MgZnO2 [I41/amd], (001) surface, 10.6 Å film by DFT (PBEsol) → specific surface energy 0.86 J/m²
tetragonal Fe4Pt3Ni(110) [#123], d_slab = 5.6 Å by DFT (PBEsol) → specific surface energy 2.53 J/m²
orthorhombic Ti3SiO(110) [#63], d_slab = 9.0 Å by HSE06 hybrid DFT (remark: doubtful: it includes the strain energy of another functional's geometry) → specific surface energy 2.19 J/m²
orthorhombic uranous-uranic oxide (U3O8) [#65], (100) surface plane, d_slab = 3.5 Å by DFT (PBEsol) → specific surface energy 0.74 J/m²
YbH2O2Cl [P21/m], (010) surface, 3.5 Å film by DFT (PBEsol) → specific surface energy 0.35 J/m²
YScMn2CSi2 [Cm], (010) surface, 7.4 Å film by optB88-vdW (remark: doubtful: it includes the strain energy of another functional's geometry) → specific surface energy 2.31 J/m²
L12 AgCu3 [Pm-3m], (111) surface, 8.6 Å film by DFT (PBEsol) → specific surface energy 1.35 J/m²
tetragonal MgHfBi(100) [#129], d_slab = 8.7 Å by HISS+SOC (remark: doubtful: it includes the strain energy of another functional's geometry) → specific surface energy 1.11 J/m²